DFT results

When an O atom (in C6H18N3O3Sn; bonded to 2 O) of the adsorbed product of the step O-Sn(NMe2)3* + O3 → O-Sn(NMe2)2(NMeCH2-OOOH)* (earlier: Sn(NMe2)4 binds at O-H and loses NMe2 as HNMe2) on α-cristobalite SiO2(101) surface with 4.9 single silanol groups per nm² (θ = 0.61 nm⁻²) is calculated with r2SCAN+rVV10 (remark: the product may have lower forms), the minimum O–O bond length is 1.42 angstrom, the length of the longest oxygen–oxygen bond is 1.45 angstrom and the Δz above the uppermost heavy atom of the adsorbate-free surface is 1.0 angstrom.
When an O atom (in C2H6AlO3; bonded to 2 O) of the adsorbed product of the step O-AlMe2* + O3 → O-AlMe(CH2-OOOH)* (earlier: AlMe3 monomer binds at O-H and loses Me as CH4) on hydroxylated alpha-phase Al2O3 (0001) with 15.3 × 10¹⁴ bridging OH groups per cm² (θ = 0.73 nm⁻²) is calculated with r2SCAN+rVV10 (remark: the product may have lower forms), the minimum O–O bond length is 1.44 angstrom, the length of the longest oxygen–oxygen bond is 1.47 angstrom and the Δz above the uppermost heavy atom of the adsorbate-free surface is 3.1 angstrom.